With r²SCAN+rVV10, we obtain for CdIn2Se4 (space group I-42m) a ρ of 5.50 g/cc, a ΔE vs. competing phases of -23 meV atom⁻¹ and a cohesive energy (E_coh) of 3.20 eV per atom. In the lab, CdIn2Se4 (tetragonal pseudocubic, P-42m) shows a density of 5.54 g/cm³.
With r²SCAN, we obtain for InAlSe3 (space group R3m) a computed minimum vertical gap between the valence and conduction bands of 1.55 eV.
Calculations on Bi3O2S3 (space group I4/mmm) with r²SCAN+rVV10 yield a formation energy of -0.8 eV per atom.
With r²SCAN+rVV10, we obtain for HgAsO3 (space group P63/mcm) a ρ of 6.91 g/cc, a ΔE vs. competing phases of -4 meV atom⁻¹ and a cohesive energy (E_coh) of 3.56 eV per atom.